DFT results

Ba₂PdPt (Pmma, No. 51)
functional: r2SCAN
mean atomic volume: 30.8 Å3/atom